According to r²SCAN-L, the neutral Co self-interstitial in CoRuCaSi2 in I-4m2 (25-atom cell, from the pure elements) (remark: doubtful: it includes the strain energy of another functional's geometry) has a formation enthalpy of 1.87 eV.

At the PBEsol level, a neutral Mo interstitial in BaMoO3 in P63/mmc (40-atom cell, from the pure elements) shows a formation enthalpy of 5.54 eV.

At the r2SCAN level, a neutral O vacancy defect (next to 1 V) in W2NbVO10 in P4mm (28-atom cell, from the pure elements) shows a formation enthalpy of 3.16 eV.

At the r²SCAN+D3(BJ)-ATM level, a neutral O vacancy (site 1 of 4) in SrGa2B2O7 in Cmcm (48-atom cell, from the pure elements) shows a formation enthalpy of 5.64 eV.

At the HSE06 level, a neutral Mo vacancy defect in CuMoTi6 in I4/mmm (32-atom cell, from the pure elements) (remark: doubtful: it includes the strain energy of another functional's geometry) shows a formation enthalpy of 1.23 eV.

At the r2SCAN level, a neutral Nb-on-Ta antisite (next to 12 Co and 4 Ta) in Ta3NbCo8 in P-4m2 (24-atom cell, from the pure elements) shows a formation enthalpy of 0.09 eV.

According to rev-vdW-DF2, a neutral Ir-on-Al antisite in V6IrAl in Pm-3 (32-atom cell, from the pure elements) (remark: doubtful: it includes the strain energy of another functional's geometry) has a formation enthalpy of -1.00 eV.

At the PBEsol level, a neutral O interstitial in NaFeAlH6 in P312 (72-atom cell, from the pure elements) shows a formation enthalpy of -2.26 eV.

At the optB88-vdW level, a neutral C vacancy defect (site 1 of 2) in Sc2C3N6 in C2/m (33-atom cell, from the pure elements) (remark: doubtful: it includes the strain energy of another functional's geometry) shows a formation enthalpy of 2.42 eV.

According to PET-OMAD-S (machine-learned potential), a neutral Ge vacancy defect (5-fold site) in Rh4La2Ge3Si in P-4m2 (30-atom cell, from the pure elements) has a formation enthalpy of 2.91 eV.

According to SevenNet-0 (machine-learned potential), a neutral S antisite on the Se site (site 5 of 5) in TaHf2SSe5 in P3m1 (36-atom cell, from the pure elements) (remark: doubtful: it includes the strain energy of another functional's geometry) has a formation enthalpy of -0.41 eV.

According to LDA, a neutral As vacancy defect (next to 6 In) in AlIn2As3 in P-3m1 (24-atom cell, from the pure elements) (remark: doubtful: it includes the strain energy of another functional's geometry) has a formation enthalpy of 0.49 eV.